PBEsol ΔSCF on r²SCAN+rVV10 geometries predicts that a B atom (in B2H6; bonded to 3 H, and to O of the surface) of reacted B2H6 (rearranged) on fluorinated monoclinic HfO2(001), with 7.6 bridging F per nm² (coverage 0.95 per nm²) (remark: its lab check passed, but had no case like this; one of several forms of this termination; the surface is metastable, as it has a lower form; other products may be lower) has an EB(B 1s) (adsorbate-free surface E_vac = 0, calibrated to one experimental line) of 195.47 eV.
harmonic transition-state theory on RPBE//rev-vdW-DF2 predicts that the reaction Al(CH3)2Cl* → Al(CH3)2* + Cl* on Al-terminated RuAl(100) precovered with 2.5 Me-amd per nm² (1.61 nm² cell, Me-amd: N,N'-dimethylacetamidinate) (remark: the saddle has no imaginary mode on a rigid slab; the layer rearranges into a higher form than its reference, and a lower one may exist; may be too fast, as any rise to the separated fragments isn't counted; the reactant is unbound in this method, so this means little) has a log₁₀ of the forward rate constant kf (s⁻¹) at 200 °C of 9.1, a log₁₀ of the forward rate constant kf (s⁻¹) at 300 °C of 9.8 and a log₁₀ of the forward rate constant kf (s⁻¹) at 400 °C of 10.2.